According to r²SCAN+rVV10, the γ′-Cu$_{3}$Al (100)/monoclinic ZnV$_{2}$O$_{6}$ (001) interface has a shortest distance across of 1.82 Å and an interface dipole of 0.21 eV.